DFT results

| compound | symmetry | theory | remark | result |
|---|---|---|---|---|
| NaAlPH | Cmc21 | r2SCAN | - | reciprocal of the direction-averaged inverse hole effective mass 0.813 mₑ |
| Rb2CaZn2SeS3 | Cm | LDA | doubtful | reciprocal of the direction-averaged inverse hole effective mass 0.599 mₑ |
| KMgSbCl6 | P312 | OFR2 | doubtful | reciprocal of the direction-averaged inverse hole effective mass 5.408 mₑ |
| RbAlSe2 | Ama2 | AK13 | doubtful | reciprocal of the direction-averaged inverse hole effective mass 2.813 mₑ |
| Mg4VO5 | I4/m | rMS-RPBEl | not the ground state; doubtful | reciprocal of the direction-averaged inverse hole effective mass 2.585 mₑ |
| ZrSe2I2 | C2/m | r²SCAN+D3(BJ) | - | reciprocal of the direction-averaged inverse hole effective mass 1.545 mₑ |
| InAl2Ga2Sb5 | Imm2 | HSE06 | - | reciprocal of the direction-averaged inverse hole effective mass 0.140 mₑ; median optical excitation energy 3.872 eV |
| CsKAl2Te4 | C2 | MGGAC | - | reciprocal of the direction-averaged inverse hole effective mass 0.962 mₑ |
| KAg3ZrSeS3 | R3m | PBEsol | - | reciprocal of the direction-averaged inverse hole effective mass 0.949 mₑ; G_VRH 12.16 GPa; aggregate Young's modulus Y (VRH) 32.25 GPa; max. Γ phonon freq. (computed cell) 388.5 1/cm; Poisson's ratio from the Hill-averaged bulk and shear moduli 0.325; vL (polycrystal) 3.239 km s⁻¹ |
| ReSTe | P-1 | rVV10 | - | reciprocal of the direction-averaged inverse hole effective mass 0.694 mₑ; G_VRH 29.55 GPa; aggregate Young's modulus Y (VRH) 74.29 GPa; Poisson's ratio from the Hill-averaged bulk and shear moduli 0.257 |
| Pb4S2SeTe | R-3m | PBEsol | doubtful | reciprocal of the direction-averaged inverse hole effective mass 0.103 mₑ |
| CsClF6 | R-3m | r2SCAN | doubtful | reciprocal of the direction-averaged inverse hole effective mass 6.359 mₑ |